{"formula": "Pnma Ca2Si(100) on Imm2 SrSi6N8(100), fit 2", "xc": "r2SCAN+rVV10", "ideal work of separation [J m⁻²]": 2.15, "closest atomic contact across the interface [Å]": 1.87, "potential step due to the interface dipole [eV]": -1.98}
{"formula": "film of SrHfO₃ (010) [Pnma] on Ba₂CaWO₆ (001) [I4/m]", "xc": "r2SCAN+rVV10", "ideal work of separation [J m⁻²]": 2.81, "closest atomic contact across the interface [Å]": 1.99, "potential step due to the interface dipole [eV]": 1.63}
{"formula": "Fm-3m PbTe(100) on Aea2 Si2CN4(100)", "xc": "r2SCAN+rVV10", "ideal work of separation [J m⁻²]": 0.651, "closest atomic contact across the interface [Å]": 2.38, "potential step due to the interface dipole [eV]": -0.508}
{"formula": "Fm-3m Pt(111) on P63mc InN(0001)A", "xc": "r2SCAN+rVV10", "remark": "this method failed a lab check: work of separation", "ideal work of separation [J m⁻²]": 3.20}
{"formula": "film of LiCl (100) [Fm3̄m] on Sb₂S₃ (100) [Pnma]", "xc": "r2SCAN+rVV10", "ideal work of separation [J m⁻²]": 0.219, "closest atomic contact across the interface [Å]": 2.71, "potential step due to the interface dipole [eV]": 0.0684}
{"formula": "film of LuS (100) [Fm3̄m] on CdF₂ (111) [Fm3̄m]", "xc": "r2SCAN+rVV10", "remark": "this method failed a lab check: work of separation", "ideal work of separation [J m⁻²]": 1.73}
{"formula": "Fm-3m Cu(111) on R-3m Ba3V2O8(0001)", "xc": "r2SCAN+rVV10", "remark": "this method failed a lab check: work of separation", "ideal work of separation [J m⁻²]": 0.407}
{"formula": "film of MgO (100) [Fm3̄m] on TiCoSb (100) [F4̄3m]", "xc": "r2SCAN+rVV10", "ideal work of separation [J m⁻²]": 1.03, "closest atomic contact across the interface [Å]": 1.96, "potential step due to the interface dipole [eV]": -0.869}
{"formula": "film of RbCl (110) [Fm3̄m] on AgCd₂GaS₄ (100) [Pmn2₁]", "xc": "r2SCAN+rVV10", "ideal work of separation [J m⁻²]": 0.383, "closest atomic contact across the interface [Å]": 2.33, "potential step due to the interface dipole [eV]": -2.13}
{"formula": "film of TaSb₂ (001) [C2/m] on Al₂O₃ (011̄2) [R3̄c]", "xc": "r2SCAN+rVV10", "remark": "this method failed a lab check: work of separation", "ideal work of separation [J m⁻²]": 1.25}
{"formula": "film of YGe (001) [Cmcm] on AlN (101̄0) [P6₃mc]", "xc": "r2SCAN+rVV10", "remark": "this method failed a lab check: work of separation", "ideal work of separation [J m⁻²]": 1.80}
{"formula": "F-43m GaSb(110) on F-43m BeSe(110)", "xc": "r2SCAN+rVV10", "ideal work of separation [J m⁻²]": 0.168, "closest atomic contact across the interface [Å]": 3.64, "potential step due to the interface dipole [eV]": 0.0511}
{"formula": "film of Sc₂O₃ (110) [Ia3̄] on Lu₂O₃ (110) [Ia3̄]", "xc": "r2SCAN+rVV10", "ideal work of separation [J m⁻²]": 3.33, "closest atomic contact across the interface [Å]": 2.08, "potential step due to the interface dipole [eV]": 0.742}
{"formula": "film of Ti (101̄0) [P6₃/mmc] on BaS (100) [Fm3̄m]", "xc": "r2SCAN+rVV10", "remark": "this method failed a lab check: work of separation", "ideal work of separation [J m⁻²]": 1.62}
{"formula": "film of SnF₄ (001) [I4/mmm] on LaSF (001) [P4/nmm]", "xc": "r2SCAN+rVV10", "ideal work of separation [J m⁻²]": 0.619, "closest atomic contact across the interface [Å]": 2.54, "potential step due to the interface dipole [eV]": 0.265}
{"formula": "film of Pt (111) [Fm3̄m] on MoO₂ (010) [P2₁/c], fit 2", "xc": "r2SCAN+rVV10", "ideal work of separation [J m⁻²]": 1.98, "closest atomic contact across the interface [Å]": 2.01, "work function difference (film minus the substrate) [eV]": -0.275}
{"formula": "film of GaAs (110) [F4̄3m] on Ba₃As₁₄ (010) [P2₁/c]", "xc": "r2SCAN+rVV10", "ideal work of separation [J m⁻²]": 0.443, "closest atomic contact across the interface [Å]": 2.41, "potential step due to the interface dipole [eV]": -0.0869}
{"formula": "film of K₂Te (110) [Fm3̄m] on AlGaAs₂ (100) [P4̄m2] [zincblende (110)]", "xc": "r2SCAN+rVV10", "ideal work of separation [J m⁻²]": 0.584, "closest atomic contact across the interface [Å]": 2.82, "potential step due to the interface dipole [eV]": -2.39}
{"formula": "film of GeO₂ (100) [P4₂/mnm] on Si (100) [Fd3̄m], fit 2", "xc": "r2SCAN+rVV10", "ideal work of separation [J m⁻²]": 1.33, "closest atomic contact across the interface [Å]": 1.64, "potential step due to the interface dipole [eV]": 0.993}
{"formula": "film of CdSe (110) [F4̄3m] on AgGaS₂ (101) [I4̄2d]", "xc": "r2SCAN+rVV10", "ideal work of separation [J m⁻²]": 0.650, "closest atomic contact across the interface [Å]": 2.37, "potential step due to the interface dipole [eV]": -0.300}
{"formula": "W (110)/Sn-terminated Ti₂SnC (0001) (211 MAX type) stack", "xc": "r2SCAN+rVV10", "ideal work of separation [J m⁻²]": 3.52, "adhesion work (no more than twice the surface energy of the metal) [J m⁻²]": 3.52, "wetting angle [degrees]": 95.8, "interlayer distance at the interface [Å]": 2.36}
{"formula": "Pm-3m TmMg(100) on Fd-3m ZnAl2O4(100)", "xc": "r2SCAN+rVV10", "remark": "this method failed a lab check: work of separation", "ideal work of separation [J m⁻²]": 4.20}
{"formula": "Fm-3m TiN(100) on Pnma NiSi(111)", "xc": "r2SCAN+rVV10", "ideal work of separation [J m⁻²]": 2.31, "closest atomic contact across the interface [Å]": 1.93, "work function difference (film minus the substrate) [eV]": -1.71}
{"formula": "film of BaSnF₆ (101̄0) [R3̄] on SrMoO₄ (001) [I4₁/a]", "xc": "r2SCAN+rVV10", "ideal work of separation [J m⁻²]": 0.621, "closest atomic contact across the interface [Å]": 2.47, "potential step due to the interface dipole [eV]": 0.282}